DFT results

When CaO (Fm-3m) is measured, the longitudinal speed of sound is 8.155 km/s (rock salt, 298 K, Hill average of single-crystal constants, ultrasonic pulse), the transverse speed of sound is 4.93 km/s (rock salt, polycrystal) and the Debye temperature is 654 K (lime, polycrystal, 298 K, from elastic constants, 98% dense). rock-salt CaO was studied in DFT-r2SCAN, where its longitudinal sound velocity vl (polycrystalline) equals 8.235 km s⁻¹, its S-wave velocity of the polycrystalline material equals 4.959 km s⁻¹ and its θD from elastic constants equals 679.0 K. Within DFT-HSE06, CuZn2AlSe4 (space group I-42m) is found to have a theoretical band gap of 2.25 eV. SrFeOsO6 (strontium iron osmium oxide) (space group P312) was studied in PBEsol+U (remark: doubtful: it includes the strain energy of another functional's geometry), where its energy relative to the composition-weighted average of SrOs2O6 and SrFe2O6 in their P-31m forms equals -31.81 meV per atom. CsRb3Br3I (space group Amm2) was studied in AM05, where its enthalpy of formation equals -1.92 eV/atom.